Calculated properties

With rev-vdW-DF2, we obtain for C2 adsorbed on Rh(111) precovered with 3.0 CHC per nm² (1.01 nm² cell) (remark: this method missed its lab check on clean surfaces) an E$_{form}$ using CH$_4$ gas and H$_2$ gas as references of 3.80 eV and a coverage-induced change in adsorption energy from the clean surface (positive if weaker) of 0.28 eV. Calculations on HCO on CH$_2$CHCH$_2$-precovered Ir(211) (1.8 CH$_2$CHCH$_2$/nm²) (lateral cell area: 1.09 nm²) with rev-vdW-DF2 (remark: this method missed its lab check on clean surfaces) yield a formation energy taking CH$_4$(g), H$_2$O(g) and H$_2$(g) as reference states of 0.70 eV and a coverage-induced change in adsorption energy from the clean surface (positive if weaker) of 0.05 eV. Calculations on Si at the C site near the interface of nitrided SiO$_2$ over 4H-SiC(11$\bar{2}$0) (2.1 Å into the 4H-SiC from interface 2, at a site bonded to 4 Si, Fermi level at the VBM of 4H-SiC, against Si and graphite) with HISS (remark: one site in one model; not checked against measurements) yield a defect formation energy E$_f$ for q = +2 of 3.62 eV, a defect formation energy E$_f$ for q = +1 of 3.87 eV and a defect formation energy E$_f$ for q = 0 of 4.36 eV.